First-principles data

Compound  Space group  Case  Theory  Result
SrMg2H6  P-31m  -2.25% biaxial strain in the (11-20) plane  HISS  minimum optical phonon frequency ω_min at the Γ point (imaginary modes negative) 97.20 cm-1
Bi3SbO2S4  Cm  -  PBEsol  minimum optical phonon frequency ω_min at the Γ point (imaginary modes negative) 44.92 cm-1; average ε_∞ 12.26; long-wavelength refractive index n_∞ averaged over polarisation directions 3.502